DFT results

diamond (C), nearest-neighbor Mg_C–Be_C pair, charge state 0, S = 1, approximately C_3v symmetry | PBEsol on HSE06 geometries | total net spin on beryllium atoms: 0.01 electrons | total net spin on carbon atoms: 1.90 electrons | total net spin on magnesium atoms: 0.10 electrons